DFT results

| crystal | space group | method | heat capacity per unit mass at constant volume and 298 K [J g⁻¹ K⁻¹] |
|---|---|---|---|
| cubic BiSr3N | #221 | r2SCAN+rVV10 | 0.243 |
| tetragonal CdMgSi2As4 | #82 | DFT-r2SCAN | 0.364 |
| fluorite-type BaCl2 | - | r2SCAN+rVV10 | 0.347 |
| monoclinic AlCs3O3 | #14 | DFT-r2SCAN | 0.311 |
| Ag3VSe4 | P-43m | r2SCAN+rVV10 | 0.274 |
| rhombohedral YOF | - | DFT-r2SCAN | 0.498 |
| Cs2WS4 | Pnma | r2SCAN+rVV10 | 0.276 |
| albite (AlNaSi3O8) | - | DFT-r2SCAN | 0.778 |
| orthorhombic Ca3BCNCl2 | #62 | DFT-r2SCAN | 0.707 |
| Ca3Mg2Cu2P4 | P-3m1 | DFT-r2SCAN | 0.593 |
| orthorhombic HfY2O5 | #62 | DFT-r2SCAN | 0.364 |
| 9R-MnBaO3 | - | r2SCAN+U | 0.406 |
| cubic Sc3YO6 | #206 | DFT-r2SCAN | 0.601 |
| rhombohedral PdZnO3 | #148 | DFT-r2SCAN | 0.427 |
| orthorhombic Al2YN3 | #36 | DFT-r2SCAN | 0.546 |
| B1 NaH | - | DFT-r2SCAN | 1.40 |
| orthorhombic Sr2PN3 | #64 | DFT-r2SCAN | 0.438 |
| tetragonal ZnBa2Ge2OS6 | #113 | DFT-r2SCAN | 0.385 |
| K3ScSi2O7 | P63/mmc | DFT-r2SCAN | 0.722 |
| Na2MoBr6 | R-3 | r2SCAN+U+rVV10 | 0.348 |
| ScInS3 | P21/m | r2SCAN+rVV10 | 0.441 |
| trigonal InZnAgF6 | #163 | DFT-r2SCAN | 0.489 |
| monoclinic Ba2I3Br | #12 | r2SCAN+rVV10 | 0.201 |
| Sr2GaSbSe5 | Cmc21 | r2SCAN+rVV10 | 0.284 |